First-principles data

Q: What does HSE06 ΔSCF on r²SCAN+rVV10 geometries give for an In atom (in C6H18ClInSbSi2; bonded to Cl and Sb, and to 2 O of the surface) of the adsorbed product of the step O-InCl2* + Sb(SiMe3)3 → O-InCl(Sb(SiMe3)2)* + SiMe3Cl (earlier: InCl3 monomer binds at O-H and loses Cl as HCl) on SiO2(101) (α-cristobalite, single SiOH: 4.9 nm⁻²) (surface coverage 0.61 nm⁻²) (remark: not checked against measurements; the product may have lower forms; less sure, as electrons probably drifted into a level that the hole pulls down)?
A: The EB(In 3d5/2) − EB(In 3d5/2 of In bonded to 3 Cl in gas-phase InCl3) is -2.53 eV.

Task: estimate the r2SCAN result for Sb incorporated on the In sublattice (SbIn) in indium monophosphide (energetically preferred configuration in each charge state).
Answer: (+/0) charge transition level above the VBM 0.89 eV, pressure coefficient of ε(+1/0) − EV 22 meV/GPa and rate of change with pressure of EC − ET for the (+1/0) level 64 meV/GPa

Task: estimate the r²SCAN+rVV10 result for tetragonal (P42/nmc) HfO2 with Lu on 6.25% of the cation sites and compensating vacancies on 1.56% of the O sites (clamped to the polar phase's (111) plane at -2% biaxial strain, in its own lowest orientation, one quasi-random Hf30Lu2O63 cell) (remark: this method missed its lab check; the tetragonal cell is distorted, and is tetragonal only on average).
Answer: mean static dielectric constant at fixed strain 30.4, strain-clamped static relative permittivity normal to the film, c axis at about 55° to the normal 29.2, lowest principal static dielectric constant at constant strain 18.4, intermediate principal static dielectric constant (strain-clamped) 34.3 and largest principal static relative permittivity ε^S 38.5

Task: estimate the r²SCAN+rVV10 result for a surface Si atom (bonded to 3 N, and to C of the adsorbate; 0.3 Å below the adsorbate-free surface's top heavy atom) beside reacted Mo(CO)6 (split into C5MoO5 (on N and Si) and CO (on N and Si)) on bare β-Si3N4(0001) (coverage 0.67 per nm²) (remark: the surface is metastable, as it has a lower form; other products may be lower).
Answer: smallest bond length d(Si–N) 1.69 Å, max. Si-N bond distance 1.80 Å and distance from surface Si to the bonded C atom of the adsorbate 2.01 Å

Task: estimate the harmonic transition-state theory on optB88-vdW//rev-vdW-DF2 result for the carbon-depositing step CNH* → NH* + C* on aluminum-terminated NiAl(100) (remark: the same calculation in rev-vdW-DF2 missed its lab check on barriers).
Answer: log10 k_fwd (s⁻¹) at 200 °C 3.3, log10 k_fwd (s⁻¹) at 300 °C 5.1, log10 k_fwd (s⁻¹) at 400 °C 6.3 and log10 of the site-normalized backward rate constant in s⁻¹ at unit coverages, 300 °C -3.5

Task: estimate the PBEsol on HSE06 geometries result for an O vacancy (charge 0; 0.1 Å into the amorphous Al2O3 from the interface; nearest its centre are Al at 1.4 Å, Hf at 2.1 Å and Al at 2.1 Å) in a stack of amorphous HfO2 on amorphous Al2O3 (remark: atoms' shifts narrowly missed their lab check; one small model of the interface; a lower structure may be missing).
Answer: initial-state contribution to the defect-induced O 1s binding-energy shift ΔEB of an individual atom 2.8 Å from the defect center (algebraically lower of 2 distinct shifts at that distance) -0.06 eV, initial-state ΔBE(O 1s) due to the defect (single atom, higher ΔBE of 2 site types 2.8 Å from defect center) 0.16 eV, initial-state contribution to the defect-induced O 1s binding-energy shift ΔEB of an individual atom 2.9 Å from the defect center (algebraically lower of 2 distinct shifts at that distance) -0.09 eV, initial-state ΔBE(O 1s) due to the defect (single atom, higher ΔBE of 2 site types 2.9 Å from defect center) 0.05 eV, initial-state contribution to the defect-induced O 1s binding-energy shift of an atom 3.0 Å from the defect's center 0.00 eV and initial-state contribution to the defect-induced Al 2p binding-energy shift of an atom 3.1 Å from the defect's center 0.04 eV

Q: What does RPBE on r²SCAN geometries give for an extra B atom in amorphous Ru50Ti50 (relaxed from the largest voids, mean over sites) (remark: not checked against measurements; a learned potential made the glass; an estimate, as the glass settled further at some sites)?
A: The solution energy referenced to bulk B is -0.68 eV and the solution energy at the saddle point of the lowest-barrier hop, relative to bulk B is 0.07 eV.

Task: estimate the r2SCAN result for a Zn atom (bonded to 4 O; 2.74 Å from the defect) at an O vacancy (charge +2; the missing O was bonded to 2 In and 2 Zn; nearest metals Zn at 2.4 Å, In at 2.5 Å, Zn at 2.7 Å, In at 2.8 Å and Zn at 2.9 Å) in amorphous In-Zn oxide (In:Zn = 1:1) (remark: not checked against measurements; a learned potential made the glass; without the cell's charged background, about 0.2 eV higher per unit of positive charge; with the core hole its sign may differ).
Answer: initial-state Zn 1s binding energy relative to the average for zinc in the defect-free film 0.22 eV and initial-state Zn 1s core-level shift (CLS) from the same atom's binding energy in the pristine structure 0.36 eV

Task: estimate the PBEsol ΔSCF on r²SCAN+rVV10 geometries result for a surface O atom (bonded to H and 2 Ti, and to Ti of the adsorbate; 1.2 Å below the adsorbate-free surface's top heavy atom) beside the adsorbed product of the step O-Ti(OEt)3* + H2O → O-Ti(OH)(OEt)2* + EtOH (earlier: Ti(OEt)4 monomer binds at O-H and loses OEt as EtOH) on TiO2(001) (anatase, hydroxylated, terminal OH at 4.7 nm⁻²) (surface coverage 0.78 nm⁻²) (remark: its lab check passed, but had no case like this; the real surface's full reconstruction is left out; the product may have lower forms).
Answer: O 1s core-level binding energy (CLBE, from the surface's pre-adsorption vacuum level, aligned to one measured peak) 536.90 eV and EB(O 1s) − EB(substrate O 1s) 1.21 eV

Task: estimate the r2SCAN result for extra O atom at an interstitial site near the amorphous HfO2/amorphous In2O3 interface (a-HfO2 side, 3.4 Å from interface 2, nearest neighbors 3 Hf and 1 O (q = 0), 3 Hf (q = -2)) (remark: one site in one model; one charge is only metastable; its depth differs with its charge; the same calculation in HSE06 missed its lab check).
Answer: 0/-2 trap level above the valence band edge of amorphous In2O3 1.51 eV and -1/-2 trap level above the valence band edge of amorphous In2O3 1.30 eV

Q: What does HSE06 give for a Ge dangling bond (backed by two Ge and one Si) with added SH near the interface of SiO2 on relaxed Si0.25Ge0.75(001) (Si0.25Ge0.75 side of interface 2, d = 0.5 Å) (remark: one site in one model; shallow levels aren't counted; a lower structure may be missing; its depth differs with its charge)?
A: The charge state stable throughout the band gap of Si0.25Ge0.75 is 0.00 e.

Task: estimate the PBEsol on HSE06 geometries result for an Al–Ta defect pair (AlZr–TaZr) in monoclinic zirconium(IV) oxide (charge -1, spin 1/2, about C1 symmetry, nucleus: Ta with 7 O at 2.02 to 2.23 Å, part of the defect and with the most spin) (remark: transition-metal guests' couplings missed their lab check; much of the isotropic part may be the PAW potential's error; the PAW potential made test molecules' isotropic parts too large; the orbital term is left out, and may be large; the isotropic part lacks core polarization).
Answer: isotropic hyperfine interaction parameter for tantalum-181 -209 MHz

Task: estimate the ωB97M-V//r²SCAN+rVV10 result for SiH2(NHtBu)2 adsorbed on bare In0.5Ga0.5As(110) (coverage 0.51 per nm², intact) (remark: the same calculation in r2SCAN+rVV10 missed its lab check; the alloy is an ordered stand-in).
Answer: adsorption energy, defined as E(adsorbate/surface) − E(surface) − E(free adsorbate) -1.32 eV

Q: What does rev-vdW-DF2//r²SCAN+rVV10 give for a neutral Bi atom on Si's site in 2×2 adatom structure of clean Si(111) (slab model with a 1.54 nm² lateral cell) (remark: r2SCAN+rVV10 missed its lab check; the reference's carrier lies at the surface, so it depends on that one's depth)?
A: The segregation energy from layer 6 to the adatom position, negative if favored is -2.27 eV, the energy of segregation from the sixth to the first (top) atomic layer at a site carrying an adatom, negative when favourable is -1.47 eV, the E_seg (layer 6 → layer 1, threefold site), negative if favorable is -1.94 eV, the ΔE_seg(L6→L2), negative for favourable segregation is -0.81 eV and the E_seg (layer 6 → layer 3), negative if favorable is -0.47 eV.

Q: What does rev-vdW-DF2 give for adsorbed CH3CH2OH on Ru(0001) with preadsorbed Cl at 5.9 atoms/nm² (slab area 1.02 × 10⁻¹⁴ cm² per cell)?
A: The nearest-neighbour O_ads–Ru_surf distance is 2.19 Å, the carbon–hydrogen bond length in the adsorbate is 1.10 Å, the adsorbate C–C bond length is 1.51 Å, the carbon–oxygen bond length in the adsorbate is 1.46 Å and the oxygen–hydrogen bond length in the adsorbate is 0.98 Å.

Q: What does RPBE ΔSCF on r²SCAN+rVV10 geometries give for an O atom (bonded to H, and to 3 W of the surface) of intact adsorbed OH on clean W(110) (surface coverage 0.88 nm⁻²) (remark: not checked against measurements)?
A: The shift in O 1s core ionisation energy (binding energy plus adsorbate-free surface work function) relative to oxygen attached to 2 H in H2O gas is -2.53 eV.

Q: What does PBEsol give for the Pd monovacancy on the Si termination of MnP-type PdSi(100) (bulk-truncated surface) (remark: not checked against measurements; its lowest form is Si vacancy plus Si on Pd's site; another, rearranged cut of this plane is lower; this ideal face wouldn't be stable in equilibrium)?
A: The E_f^eff at 300 °C (relative to stoichiometric bulk) is -0.43 eV.

Q: What does r2SCAN give for an O atom (neighbours Ga at 1.97 Å (which has 4 O), Ga at 1.98 Å (4 O), Zn at 1.99 Å (4 O), In at 2.31 Å (5 O); 1.99 Å from the defect) at an O vacancy (charge +2; the missing O was bonded to 1 Ga and 3 Zn; nearest metals Zn at 1.7 Å, Zn at 2.4 Å, Ga at 2.4 Å, Zn at 3.0 Å and Ga at 3.3 Å) in amorphous In-Ga-Zn oxide (In:Ga:Zn = 1:1:2) (remark: not checked against measurements; a learned potential made the glass; includes a lasting rearrangement of the glass; without the cell's charged background, about 0.2 eV higher per unit of positive charge; with the core hole its sign may differ)?
A: The initial-state O 1s binding energy relative to the average for oxygen in the defect-free film is 0.46 eV and the initial-state O 1s core-level shift (CLS) from the same atom's binding energy in the pristine structure is 0.98 eV.

Task: estimate the HSE06 result for an Al vacancy near the interface of SiO2 on the polar faces of Al0.25Ga0.75N (5.9 Å into the Al0.25Ga0.75N from interface 1, the metal face, (0001), of Al0.25Ga0.75N against SiO2, at a site bonded to 4 N) (remark: one site in one model; the defect moves or rebonds away from this site; this method missed its lab check).
Answer: 14N isotropic hyperfine interaction at the main spin-bearing atom, charge state +4 28.5 MHz

Q: What does DD-r²SCAN give for Mg on Ga's site next to interstitial H in zinc-blende GaAs (F-43m) (in its lowest form at each charge)?
A: The lowest principal elastic dipole moment at charge 0 (positive sign: defect expands the lattice) is 5.8 eV, the P2 (q = 0), elastic dipole tensor eigenvalue with P1 ≤ P2 ≤ P3 (positive for expansion) is 8.4 eV and the elastic dipole tensor, max. principal value (q = 0, > 0 for expansion) is 8.4 eV.

Task: estimate the ωB97M-V/SMD//B3LYP-D4 with 12 explicit outer waters result for the aqueous half-reaction [Cu(C5H7O2)2(H2O)] + e⁻ ⇌ [Cu(C5H7O2)2]⁻ + H2O (ligand, in any protonation state: acetylacetonate) (remark: the method's mean absolute error on like measurements is 0.19 V).
Answer: standard reduction potential E° versus the standard hydrogen electrode -0.47 V

Q: What does r²SCAN+rVV10//rev-vdW-DF2 give for Cl–H bond cleavage in HCl* on Si-terminated Mo3Si(110) precovered to 8.9 C per nm² (slab area 1.35 × 10⁻¹⁴ cm² per cell) (remark: the same calculation in rev-vdW-DF2 missed its lab check on clean surfaces' barriers; the surface itself rearranges; may include a further rebuilding of the surface; any barrier to entering the layer is left out)?
A: The apparent activation energy relative to the gas-phase reactant is -0.12 eV.

Task: estimate the HSE06 result for extra O atom at an interstitial site near the amorphous Al2O3/amorphous InGaZn4O7 interface (4.3 Å into the amorphous InGaZn4O7 from interface 1, bonded to 1 Ga + 1 In + 2 Zn at charge 0, bonded to 2 Al + 1 In + 1 Zn at charge -2) (remark: one site in one model; a metastable level; the glass itself may hold the carrier; includes a wider rearrangement of the stack; not converged with the cell's size; its depth differs with its charge; this method missed its lab check; includes rebonding).
Answer: charge transition level above the a-InGaZn4O7 VBM for -1 → -2, at the fixed geometry of the initial charge state 2.98 eV, E_relax after vertical transition (-1 → -2) 2.19 eV and mass-weighted displacement ΔQ between charge states -1 and -2 11.7 amu^½ Å

Q: What does r2SCAN give for a B–S defect pair (BC–SC) in diamond (carbon) (energetically preferred configuration in each charge state)?
A: The (+/0) charge transition level above the VBM is 3.16 eV, the pressure coefficient of ε(+1/0) − EV is 4 meV/GPa and the rate of change with pressure of EC − ET for the (+1/0) level is 1 meV/GPa.

Q: What does r2SCAN give for the V_Mo–Cl complex in orthorhombic molybdenum hemicarbide (No. 60) (Cl surrounded by 3 Mo and 4 C, with matrix C pushed off the regular sites)?
A: The Bader charge on Cl is -0.64 e and the chlorine atomic volume V from Bader partitioning is 15.5 Å^3.

Q: What does rev-vdW-DF2 give for an ordered monolayer of the amine C4H11N (R-NH2 → RNH2*, R = butyl) on uncovered β-Ga2O3 (010) surface (1.46 molecules/nm², 1 per cell) (remark: not checked against measurements; the uncoated surface has a lower, rebuilt form)?
A: The SAM formation energy per molecule vs the unfunctionalized surface and gas-phase precursor (negative if exothermic) is -2.26 eV and the areal reaction energy ΔE/A (uncoated surface and gas as reference, ΔE < 0 favorable) is -3.3 eV/nm².

Q: What does r2SCAN give for cubic magnesium aluminium oxide (No. 227) (spinel structure, tensile strain along [100], other stress components free to relax) (remark: past the first instability in r2SCAN)?
A: The smallest Christoffel matrix eigenvalue ρv² over all directions at 17.5% tensile strain is 20.9 GPa and the smallest Christoffel matrix eigenvalue ρv² over all directions at 20% tensile strain is 15.8 GPa.

Task: estimate the r²SCAN+rVV10 on rescaled rev-vdW-DF2 geometries result for outward diffusion of N at the Rh(100) surface (the most weakly bound atom of an adsorbed layer of 5.2 N atoms/nm² (3 per cell), with the others left on the surface, from its most stable site up to 2.15 Å deep to that on the surface) (remark: not checked against measurements).
Answer: overall activation energy (no ZPE) 0.12 eV

Task: estimate the binary-encounter-Bethe (BEB) theory on G0W0 levels//ωB97X-D3(BJ) result for gaseous Ti(NHtBu)(OMe)3 (name: (tert-butylamido)trimethoxotitanium) (remark: not checked against measurements).
Answer: ionization rate constant Kiz for Maxwellian electrons at Te = 2 eV 7.8e-16 m³/s, ionization rate constant Kiz for Maxwellian electrons at Te = 3 eV 6.3e-15 m³/s, ionization rate constant Kiz for Maxwellian electrons at Te = 5 eV 4.2e-14 m³/s and ionization rate constant Kiz for Maxwellian electrons at Te = 10 eV 2.2e-13 m³/s

Task: estimate the B3LYP-D4/C-PCM result for the first intermediate in the wet F⁻ etch of SiCN, cleaving the Si-N bond of the cluster model SiF3-N(CH3)SiH3 in aqueous solution (3 further explicit waters, etchant at 1 mol/L, associative path; at this point: adduct).
Answer: Si-N bond distance (bond to the leaving group) 1.736 Å

Task: estimate the HSE06 ΔSCF result for an O atom (bonded to 2 Al at 1.79 to 1.80 Å and 1 Ga at 1.90 Å; 1.3 Å into the amorphous Al2O3 from the interface) in a stack of a-Al2O3 on a-In3GaZn2O8 (remark: atoms' shifts narrowly missed their lab check; one small model of the interface).
Answer: core-level shift (CLS) of O 1s from its mean binding energy at interior sites of the amorphous Al2O3 0.41 eV

Q: What does PBEsol on r²SCAN geometries give for vacancy-mediated migration of Ta in orthorhombic rhodium monosilicide (No. 62) (at a Rh lattice site with a paired Rh vacancy, cell axes ordered b < a < c) (remark: not checked against measurements; an upper bound; activation energies built on it missed their lab check)?
A: The energy barrier for migration parallel to [010] is 2.87 eV, the upper estimate of the hopping barrier for two-dimensional migration within the (001) plane is 3.15 eV, the upper bound on the migration barrier for three-dimensional diffusion is 3.49 eV and the highest saddle-point energy for solute jumps, relative to the most stable solute–vacancy pair is 2.09 eV.